DFT results

r2SCAN on r2SCAN+rVV10 geometries gives a surface N atom (bonded to H and Si, and to O of the adsorbate; 0.6 Å below the adsorbate-free surface's top heavy atom) beside adsorbed atomic O on Si<sub>3</sub>N<sub>4</sub> (amorphous, 4.3 NH<sub>2</sub> + 4.3 NH per nm²) (coverage 0.86 per nm²) (remark: one small patch, and a learned potential made the glass; the surface is metastable, as it has a lower form; a bond of the surface opens) a Bader charge of N (ground state) of -0.99 e.